GGA-PBE gives Ga₄N₂PAs (space group No. 156) an average volume per atom of 16.7 Å^3/atom.

GGA-PBE gives NaLiSb₂F₁₂ (space group No. 166) (in the NaLiAs₂F₁₂ lattice) (remark: doubtful) a harmonic average of the effective mass of holes over crystal directions of 3.587 m0.

GGA-PBEsol predicts that AlInGa₄P₄As₂ (space group No. 8) ((100) plane strained biaxially by +1%) has an average volume per atom of 22.1 Å^3/atom.

GGA-PBEsol gives FePdAs2Se2 (space group P21) (at 2.5 GPa) (remark: doubtful) a conduction-band effective mass of 1.02 m0.

GGA-PBE predicts that RbCdGeAs2 (space group P-1) (-1.2% uniaxial strain along [100]) has a ΔE vs. the undeformed cell of 0.323 meV/atom and an axial stress under uniaxial loading (tensile positive) of -0.268 GPa.

GGA-PBE gives PrCoB3C (space group Pbam) a ΔHf of -0.26 eV per atom.

GGA-PBE gives ScGaN₂ (space group No. 5) (in the ScInN₂ lattice) a mean distance to the closest neighbouring atom of 2.140 Å and an average distance from the Ga site to its 6 nearest neighbors of 2.312 Å.

GGA-PBEsol gives Zr₃Ge₃N₈ (space group No. 146) ((0001) plane strained biaxially by -1%) (remark: doubtful) a harmonic average of the effective mass of holes over crystal directions of 3.455 m0.